{"compound": "an adlayer of Cp on Rh(111)", "system": "1.01 nm² cell", "method": "rev-vdW-DF2", "remark": "not checked against measurements", "E_f per adsorbate at 1.0 nm⁻² (average, referenced to CH₄(g) and H₂(g)) [eV]": 3.60, "E_f per adsorbate at 2.0 nm⁻² (average, referenced to CH₄(g) and H₂(g)) [eV]": 3.71, "E_f per adsorbate at 3.0 nm⁻² (average, referenced to CH₄(g) and H₂(g)) [eV]": 3.87, "E_f per adsorbate at 4.0 nm⁻² (average, referenced to CH₄(g) and H₂(g)) [eV]": 4.30}
{"compound": "Si-terminated Mo₃Si(110) with an adlayer of Br atoms", "system": "slab cell with a surface area of 1.35 nm²", "method": "RPBE//rev-vdW-DF2", "remark": "not checked against measurements", "mean energy of formation per adsorbate from Br₂(g) at 0.7 per nm² [eV]": -1.32, "mean energy of formation per adsorbate from Br₂(g) at 3.0 per nm² [eV]": -1.34, "mean energy of formation per adsorbate from Br₂(g) at 4.4 per nm² [eV]": -1.31, "mean energy of formation per adsorbate from Br₂(g) at 5.9 per nm² [eV]": -1.31, "mean energy of formation per adsorbate from Br₂(g) at 7.4 per nm² [eV]": -1.17, "mean energy of formation per adsorbate from Br₂(g) at 8.9 per nm² [eV]": -0.96}
{"compound": "an adlayer of atomic N on Al/Co-terminated CoAl(110)", "system": "0.91 nm² cell", "method": "r²SCAN+rVV10//rev-vdW-DF2", "remark": "not checked against measurements; the energy of spin polarization is rev-vdW-DF2's; the program warned about an electronic state; the slab's lower magnetic state isn't used", "mean energy of formation per adsorbate from N₂(g) at 4.4 per nm² [eV]": -0.62, "mean energy of formation per adsorbate from N₂(g) at 6.6 per nm² [eV]": -0.48}
{"compound": "an adlayer of SiF on Mo(110)", "system": "1.12 nm² cell", "method": "optB88-vdW//rev-vdW-DF2", "average formation energy per adsorbate at a coverage of 13.4 nm⁻², relative to gas-phase HF, SiH₄ and H₂ [eV]": -1.98}
{"compound": "CN adlayer on the Si-terminated TaSi₂ (101̄2) facet", "system": "slab cell with a surface area of 1.53 nm²", "method": "RPBE//rev-vdW-DF2", "remark": "not checked against measurements", "average formation energy per adsorbate at a coverage of 0.7 nm⁻², relative to gas-phase CH₄, NH₃ and H₂ [eV]": 2.55, "average formation energy per adsorbate at a coverage of 2.6 nm⁻², relative to gas-phase CH₄, NH₃ and H₂ [eV]": 2.57, "average formation energy per adsorbate at a coverage of 3.9 nm⁻², relative to gas-phase CH₄, NH₃ and H₂ [eV]": 2.62, "average formation energy per adsorbate at a coverage of 6.5 nm⁻², relative to gas-phase CH₄, NH₃ and H₂ [eV]": 2.78}
{"compound": "adlayer of acac on Si-terminated MnP-type RhSi(011) (axes b < a < c)", "system": "1.58 nm² cell, acac: acetylacetonate", "method": "RPBE//rev-vdW-DF2", "remark": "not checked against measurements; the surface itself rearranges", "average formation energy per adsorbate at a coverage of 5.1 nm⁻², relative to gas-phase CH₄, H₂O and H₂ [eV]": 6.89}
{"compound": "NH adlayer on the Ir(211) surface", "system": "slab cell with a surface area of 1.09 nm²", "method": "r²SCAN+rVV10//rev-vdW-DF2", "E_f per adsorbate at 14.6 nm⁻² (average, referenced to NH₃(g) and H₂(g)) [eV]": 0.64, "E_f per adsorbate at 16.4 nm⁻² (average, referenced to NH₃(g) and H₂(g)) [eV]": 0.75}
{"compound": "Si-terminated NbSi₂(101̄2) with an adlayer of Cl atoms", "system": "slab cell with a surface area of 1.53 nm²", "method": "optB88-vdW//rev-vdW-DF2", "remark": "not checked against measurements; the surface itself rearranges; may be far too high, as forms that rebuild the surface were set aside", "mean energy of formation per adsorbate from Cl₂(g) at 12.4 per nm² [eV]": -1.60}
{"compound": "CHC adlayer on the Ru(101̄5) surface", "system": "slab cell with a surface area of 1.35 nm²", "method": "RPBE//rev-vdW-DF2", "remark": "at best metastable in rev-vdW-DF2; a forced packing, past saturation", "E_f per adsorbate at 11.8 nm⁻² (average, referenced to CH₄(g) and H₂(g)) [eV]": 3.49}
{"compound": "adlayer of Me-amd on Si-terminated CoSi2(111)", "system": "1.49 nm² cell, Me-amd: N,N'-dimethylacetamidinate", "method": "r²SCAN+rVV10//rev-vdW-DF2", "remark": "not checked against measurements", "average formation energy per adsorbate at a coverage of 0.7 nm⁻², relative to gas-phase CH₄, NH₃ and H₂ [eV]": 3.26, "average formation energy per adsorbate at a coverage of 1.3 nm⁻², relative to gas-phase CH₄, NH₃ and H₂ [eV]": 3.39, "average formation energy per adsorbate at a coverage of 2.0 nm⁻², relative to gas-phase CH₄, NH₃ and H₂ [eV]": 3.51, "average formation energy per adsorbate at a coverage of 2.7 nm⁻², relative to gas-phase CH₄, NH₃ and H₂ [eV]": 3.64, "average formation energy per adsorbate at a coverage of 3.4 nm⁻², relative to gas-phase CH₄, NH₃ and H₂ [eV]": 3.82}
{"compound": "an adlayer of HCOO on Cu(111)", "system": "0.9 nm² cell", "method": "r²SCAN+rVV10//rev-vdW-DF2", "average formation energy per adsorbate at a coverage of 7.8 nm⁻², relative to gas-phase H₂O, CH₄ and H₂ [eV]": 1.48, "average formation energy per adsorbate at a coverage of 8.9 nm⁻², relative to gas-phase H₂O, CH₄ and H₂ [eV]": 1.71, "average formation energy per adsorbate at a coverage of 10.0 nm⁻², relative to gas-phase H₂O, CH₄ and H₂ [eV]": 1.92}
{"compound": "an adlayer of atomic F on Ru/Si-terminated CsCl-type RuSi(110)", "system": "0.97 nm² cell", "method": "r²SCAN+rVV10//rev-vdW-DF2", "remark": "not checked against measurements; the surface itself rearranges; may be too high, as it was run without spin", "mean energy of formation per adsorbate from F₂(g) at 12.3 per nm² [eV]": -3.49}
{"compound": "adlayer of atomic Sc on Sc/Si-terminated ScSi(010) (axes c < a < b)", "system": "slab cell with a surface area of 1.16 nm²", "method": "RPBE//rev-vdW-DF2", "remark": "not checked against measurements; at best metastable in rev-vdW-DF2; the program warned about an electronic state", "average formation energy per adsorbate with respect to solid Sc, 12.0 adsorbates/nm² [eV]": 0.23}
{"compound": "an adlayer of NH on Ni-terminated δ-Ni2Si(100) (axes b < a < c)", "system": "1.05 nm² cell", "method": "r²SCAN+rVV10//rev-vdW-DF2", "remark": "not checked against measurements; the surface itself rearranges; lies above a mixture of thinner and denser layers in rev-vdW-DF2", "E_f per adsorbate at 9.6 nm⁻² (average, referenced to NH₃(g) and H₂(g)) [eV]": 0.33}
{"compound": "SiH₃ adlayer on the W(110) surface", "system": "slab cell with a surface area of 1.14 nm²", "method": "r²SCAN+rVV10//rev-vdW-DF2", "remark": "at best metastable in rev-vdW-DF2", "E_f per adsorbate at 5.3 nm⁻² (average, referenced to SiH₄(g) and H₂(g)) [eV]": -2.69, "E_f per adsorbate at 6.1 nm⁻² (average, referenced to SiH₄(g) and H₂(g)) [eV]": -2.46, "E_f per adsorbate at 7.0 nm⁻² (average, referenced to SiH₄(g) and H₂(g)) [eV]": -2.08}
{"compound": "N(CH₃)₂/NiAl(110), Al/Ni-terminated surface", "system": "slab cell with a surface area of 0.94 nm²", "method": "r²SCAN+rVV10//rev-vdW-DF2", "remark": "not checked against measurements; the surface itself rearranges; at best metastable in rev-vdW-DF2; a forced packing, past saturation", "average formation energy per adsorbate at a coverage of 7.5 nm⁻², relative to gas-phase CH₄, NH₃ and H₂ [eV]": 3.14}